Simulation summary

Compound & System & Functional & Remark & min. d(In–Au), adsorbate In to surface Au [Å] \\
\hline
In(CH3)3 on bare Au(111) & molecular adsorbate, areal density 0.86 nm⁻² & rev-vdW-DF2 & the real surface's reconstruction is left out; at best metastable, as a reacted form is lower in r2SCAN+rVV10 & 3.06 \\